{"formula": "zircon-type ZrSiO4", "case": "Ga atom occupying a Si lattice site", "xc": "HSE06 hybrid DFT", "nearest-neighbour Ga–O distance, charge state +1 [Å]": 1.73, "gallium displacement from the lattice site in the +1 charge state [Å]": 0.28, "nearest-neighbour Ga–O distance, charge state 0 [Å]": 1.76, "gallium displacement from the lattice site in the 0 charge state [Å]": 0.20, "nearest-neighbour Ga–O distance, charge state -1 [Å]": 1.80, "gallium displacement from the lattice site in the -1 charge state [Å]": 0.00}